DFT results

- SnGeRhVTe₆, 2D sheet: PW91 magnetization M 0.20 μB/atom
- Li₃CrS₄ (space group P4̄3m): BLYP magnetization M 0.12 μB/atom
- V₂IrB₂ (space group Pnnm): PBE magnetization M 0.00 μB/atom
- Pb3ZrRu2O9 (space group Cmmm): HSE06 magnetization M 0.27 μB/atom
- Mn₃Ru₃In₂C₂ (space group P4mm): PBEsol magnetization M 0.69 μB/atom
- Ru5Pt3Ag2 (space group Cmmm), -1.5% uniaxial strain along [100]: PBE magnetization M 0.11 μB/atom
- Fe₄CoNi₃ (space group I4/mmm), +3% axial strain along [001] at fixed cross-section: PBEsol magnetization M 1.68 μB/atom
- Fe₂PtCo (space group Pmm2): r2SCAN magnetization M 1.99 μB/atom
- CoNi3Cu8 (space group Pm-3m): revPBE magnetization M 0.15 μB/atom
- ordered VS₁.₅Te₀.₅ (space group Imm2): PBE+D3(BJ) magnetization M 0.10 μB/atom
- CoF2 (space group P42/mnm): HSE06 magnetization M 1.00 μB/atom
- SrFeO₂ (space group P4/mmm), +0.8% (001) biaxial strain: PBEsol magnetization M 0.76 μB/atom